amorphous 3:1:2 indium-gallium-zinc oxide, O atom (bonded to 3 In and 1 Zn; 2.84 Å from the defect) at an O vacancy (charge +2; the missing O was bonded to 1 In and 2 Zn; nearest metals Zn at 2.2 Å, In at 2.6 Å, Zn at 2.9 Å, Zn at 3.2 Å and In at 3.2 Å) / r2SCAN meta-GGA (remark: not checked against measurements; a learned potential made the glass; without the cell's charged background, about 0.2 eV higher per unit of positive charge; with the core hole its sign may differ) / O 1s BE shift (initial state only) vs. mean O BE of the defect-free film 0.44 eV / initial-state O 1s core-level shift (CLS) from the same atom's binding energy in the pristine structure 0.20 eV
amorphous form of InGaZnO$_4$, O atom (bonded to 1 In, 1 Ga and 1 Zn; 2.67 Å from the defect) at an O vacancy holding two H (charge 0; as two H on metals; the missing O was bonded to 3 In and 1 Ga; nearest metals Ga at 1.7 Å, In at 2.1 Å, In at 2.3 Å, In at 2.6 Å and Zn at 3.4 Å) / r2SCAN meta-GGA (remark: not checked against measurements; a learned potential made the glass; with the core hole its sign may differ) / O 1s BE shift (initial state only) vs. mean O BE of the defect-free film -0.12 eV / initial-state O 1s core-level shift (CLS) from the same atom's binding energy in the pristine structure -0.16 eV
amorphous In-Ga-Zn oxide (In:Ga:Zn = 5:1:6), O atom (neighbours Zn at 1.95 Å (which has 5 O), Zn at 2.04 Å (5 O), In at 2.15 Å (5 O), In at 2.27 Å (5 O); 2.74 Å from the defect) at interstitial H (charge -1; as H on metal; nearest metals In at 1.8 Å, Zn at 2.2 Å, Zn at 2.5 Å, Zn at 3.2 Å and In at 3.3 Å) / r2SCAN meta-GGA (remark: not checked against measurements; a learned potential made the glass; usually not the lowest form at this charge; without the cell's charged background, about 0.2 eV higher per unit of positive charge; with the core hole its sign may differ) / O 1s BE shift (initial state only) vs. mean O BE of the defect-free film -0.65 eV / initial-state O 1s core-level shift (CLS) from the same atom's binding energy in the pristine structure -0.51 eV
amorphous In-Ga oxide (In:Ga = 1:2), O atom (bonded to 1 In and 2 Ga; 2.76 Å from the defect) at interstitial H (charge +1; as a hydroxyl; nearest metals Ga at 2.4 Å, In at 2.5 Å, Ga at 2.6 Å, In at 2.7 Å and Ga at 2.8 Å) / r2SCAN meta-GGA (remark: not checked against measurements; a learned potential made the glass; without the cell's charged background, about 0.2 eV higher per unit of positive charge; with the core hole its sign may differ) / O 1s BE shift (initial state only) vs. mean O BE of the defect-free film 0.27 eV / initial-state O 1s core-level shift (CLS) from the same atom's binding energy in the pristine structure 0.07 eV
amorphous form of In$_2$O$_3$, O atom (bonded to 4 In; 2.74 Å from the defect) at an O vacancy holding one H (charge -1; as H on metal; the missing O was bonded to 3 In; nearest metals In at 1.8 Å, In at 1.9 Å, In at 2.2 Å, In at 3.5 Å and In at 3.5 Å) / r2SCAN meta-GGA (remark: not checked against measurements; a learned potential made the glass; it may ionize in a larger cell; metals trap two of the electrons, and in HSE06 such forms are almost never as stable as charge +1; without the cell's charged background, about 0.2 eV higher per unit of positive charge; with the core hole its sign may differ) / O 1s BE shift (initial state only) vs. mean O BE of the defect-free film 0.46 eV / initial-state O 1s core-level shift (CLS) from the same atom's binding energy in the pristine structure -0.07 eV
amorphous 2:1:2 indium-gallium-zinc oxide, O atom (bonded to 2 In, 1 Ga and 1 Zn; 3.11 Å from the defect) at an O vacancy (charge 0; the missing O was bonded to 3 In and 1 Ga; nearest metals Ga at 1.6 Å, In at 1.9 Å, In at 2.4 Å, In at 2.4 Å and Ga at 3.5 Å) / r2SCAN meta-GGA (remark: not checked against measurements; a learned potential made the glass; with the core hole its sign may differ) / O 1s BE shift (initial state only) vs. mean O BE of the defect-free film 0.23 eV / initial-state O 1s core-level shift (CLS) from the same atom's binding energy in the pristine structure -0.18 eV
amorphous In-Ga-Zn oxide (In:Ga:Zn = 10:1:1), O atom (bonded to 4 In; 3.84 Å from the defect) at interstitial H (charge +1; as a hydroxyl; nearest metals In at 2.6 Å, In at 2.6 Å, Ga at 2.7 Å, In at 3.1 Å and Zn at 3.2 Å) / r2SCAN meta-GGA (remark: not checked against measurements; a learned potential made the glass; without the cell's charged background, about 0.2 eV higher per unit of positive charge; with the core hole its sign may differ) / O 1s BE shift (initial state only) vs. mean O BE of the defect-free film 0.17 eV / initial-state O 1s core-level shift (CLS) from the same atom's binding energy in the pristine structure 0.00 eV
amorphous 2:1:3 indium-gallium-zinc oxide, O atom (bonded to 1 In, 1 Ga and 1 Zn; 2.91 Å from the defect) at interstitial H (charge -1; as H on metal; nearest metals Zn at 1.7 Å, In at 2.0 Å, Zn at 3.0 Å, In at 3.0 Å and Zn at 3.5 Å) / r2SCAN meta-GGA (remark: not checked against measurements; a learned potential made the glass; usually not the lowest form at this charge; without the cell's charged background, about 0.2 eV higher per unit of positive charge; with the core hole its sign may differ) / O 1s BE shift (initial state only) vs. mean O BE of the defect-free film 0.01 eV / initial-state O 1s core-level shift (CLS) from the same atom's binding energy in the pristine structure -0.18 eV
a-InGaO (In:Ga = 1:5), O atom (bonded to 3 Ga; 3.50 Å from the defect) at interstitial H (charge +1; as a hydroxyl; nearest metals Ga at 2.3 Å, Ga at 2.6 Å, Ga at 2.6 Å, Ga at 2.7 Å and Ga at 2.9 Å) / r2SCAN meta-GGA (remark: not checked against measurements; a learned potential made the glass; without the cell's charged background, about 0.2 eV higher per unit of positive charge; with the core hole its sign may differ) / O 1s BE shift (initial state only) vs. mean O BE of the defect-free film 1.19 eV / initial-state O 1s core-level shift (CLS) from the same atom's binding energy in the pristine structure 0.07 eV
a-InZnO (In:Zn = 1:3), O atom (bonded to 1 In and 3 Zn; 2.71 Å from the defect) at an O vacancy holding two H (charge +2; as one H on metal and a hydroxyl; the missing O was bonded to 2 In and 2 Zn; nearest metals Zn at 1.8 Å, Zn at 2.3 Å, In at 2.5 Å, In at 2.6 Å and Zn at 2.8 Å) / r2SCAN meta-GGA (remark: not checked against measurements; a learned potential made the glass; without the cell's charged background, about 0.2 eV higher per unit of positive charge; with the core hole its sign may differ) / O 1s BE shift (initial state only) vs. mean O BE of the defect-free film 0.20 eV / initial-state O 1s core-level shift (CLS) from the same atom's binding energy in the pristine structure 0.07 eV
a-InGaO (In:Ga = 1:1), O atom (bonded to 1 In and 2 Ga; 2.82 Å from the defect) at an O vacancy (charge 0; the missing O was bonded to 3 In and 1 Ga; nearest metals Ga at 1.7 Å, In at 2.0 Å, In at 2.5 Å, In at 2.7 Å and In at 3.2 Å) / r2SCAN meta-GGA (remark: not checked against measurements; a learned potential made the glass; it may ionize in a larger cell; with the core hole its sign may differ) / O 1s BE shift (initial state only) vs. mean O BE of the defect-free film 0.10 eV / initial-state O 1s core-level shift (CLS) from the same atom's binding energy in the pristine structure 0.10 eV
amorphous In-Ga-Zn oxide (In:Ga:Zn = 2:2:1), O atom (bonded to 2 In and 2 Ga; 3.82 Å from the defect) at interstitial H (charge +1; as a hydroxyl; nearest metals In at 2.6 Å, In at 2.8 Å, In at 2.9 Å, In at 3.0 Å and Ga at 3.1 Å) / r2SCAN meta-GGA (remark: not checked against measurements; a learned potential made the glass; without the cell's charged background, about 0.2 eV higher per unit of positive charge; with the core hole its sign may differ) / O 1s BE shift (initial state only) vs. mean O BE of the defect-free film 0.97 eV / initial-state O 1s core-level shift (CLS) from the same atom's binding energy in the pristine structure -0.02 eV
amorphous 1:3:2 indium-gallium-zinc oxide, O atom (bonded to 2 In and 1 Ga; 2.66 Å from the defect) at an O vacancy holding two H (charge +2; as one H on metal and a hydroxyl; the missing O was bonded to 2 Ga and 1 Zn; nearest metals Ga at 1.7 Å, Zn at 1.9 Å, Ga at 2.5 Å, Ga at 3.1 Å and In at 3.5 Å) / r2SCAN meta-GGA (remark: not checked against measurements; a learned potential made the glass; without the cell's charged background, about 0.2 eV higher per unit of positive charge; with the core hole its sign may differ) / O 1s BE shift (initial state only) vs. mean O BE of the defect-free film 0.13 eV / initial-state O 1s core-level shift (CLS) from the same atom's binding energy in the pristine structure -0.07 eV
amorphous 1:2:1 indium-gallium-zinc oxide, O atom (bonded to 1 Ga and 3 Zn; 3.31 Å from the defect) at interstitial H (charge +1; as a hydroxyl; nearest metals Zn at 2.4 Å, Ga at 2.4 Å, In at 2.4 Å, Ga at 2.8 Å and In at 2.8 Å) / r2SCAN meta-GGA (remark: not checked against measurements; a learned potential made the glass; without the cell's charged background, about 0.2 eV higher per unit of positive charge; with the core hole its sign may differ) / O 1s BE shift (initial state only) vs. mean O BE of the defect-free film 0.48 eV / initial-state O 1s core-level shift (CLS) from the same atom's binding energy in the pristine structure 0.02 eV
amorphous Ga-Zn oxide (Ga:Zn = 1:1), O atom (bonded to 4 Ga; to 2 Ga and 1 Zn without the defect; 2.55 Å from the defect) at interstitial H (charge -1; as H on metal; nearest metals Zn at 1.6 Å, Ga at 2.2 Å, Ga at 2.4 Å, Ga at 2.9 Å and Ga at 3.0 Å) / r2SCAN meta-GGA (remark: not checked against measurements; a learned potential made the glass; usually not the lowest form at this charge; without the cell's charged background, about 0.2 eV higher per unit of positive charge; with the core hole its sign may differ) / O 1s BE shift (initial state only) vs. mean O BE of the defect-free film -0.09 eV / initial-state O 1s core-level shift (CLS) from the same atom's binding energy in the pristine structure -0.04 eV